SnGe5N8 [I-4] | PET-MAD-S 1.6 (machine-learned potential) | frequency of the lowest Γ-point optical mode (negative values denote imaginary frequencies) 116.7 cm⁻¹
wurtzite MgTe | DFT (PBE) | frequency of the lowest Γ-point optical mode (negative values denote imaginary frequencies) 39.32 cm⁻¹
SiGe [P-6m2] | PET-OMat-S (machine-learned potential) | frequency of the lowest Γ-point optical mode (negative values denote imaginary frequencies) 75.78 cm⁻¹
Li8PbO6 [R-3], [1-100], [0001] shear strain component = +2.25% | DFT (PBEsol) | frequency of the lowest Γ-point optical mode (negative values denote imaginary frequencies) 170.6 cm⁻¹ | mean clamped-ion dielectric constant 3.695 | n_avg (long-wavelength limit, mean over directions) 1.922
Cd2SeTe [P3m1], under biaxial strain of +0.8% in the (0001) plane | PBE+D3 | frequency of the lowest Γ-point optical mode (negative values denote imaginary frequencies) 25.35 cm⁻¹
Mg4HfTiSe8 [P2221] | MACE-MPA-0+D3(BJ) (machine-learned potential) | frequency of the lowest Γ-point optical mode (negative values denote imaginary frequencies) 36.90 cm⁻¹
half-Heusler ScNiSb | DFT (PBE) | frequency of the lowest Γ-point optical mode (negative values denote imaginary frequencies) 193.9 cm⁻¹
InGa3Se4 [P3m1] | PET-OMAD-S+D3(BJ) (machine-learned potential) | frequency of the lowest Γ-point optical mode (negative values denote imaginary frequencies) 26.49 cm⁻¹
InC [P63/mmc] | DFT (PBEsol) | frequency of the lowest Γ-point optical mode (negative values denote imaginary frequencies) 66.40 cm⁻¹
GeBiSbSe4 [I-4m2] | SevenNet-0 (machine-learned potential) | frequency of the lowest Γ-point optical mode (negative values denote imaginary frequencies) -103.9 cm⁻¹
Rb2Ca2AsSb [P4mm], +1% biaxial strain in the (001) plane | DFT (PBEsol) | frequency of the lowest Γ-point optical mode (negative values denote imaginary frequencies) 39.61 cm⁻¹
Ag2CuSn [P3m1] | DFT (PBEsol) | frequency of the lowest Γ-point optical mode (negative values denote imaginary frequencies) 49.55 cm⁻¹